We ran r2SCAN + SOC + Boltzmann transport with a constant mean free path on PdGa5 (I4/mcm) (r2SCAN structure) (remark: the same calculation in r2SCAN missed its lab check; so anisotropic that a polycrystal's value can lie far from the mean) and found that its 295 K Hall concentration (unsigned, from the mean Hall coefficient) is 2.45 ×10²² cm⁻³ and its Hall mobility per nm of mean free path at 295 K is 1.35 cm² V⁻¹ s⁻¹.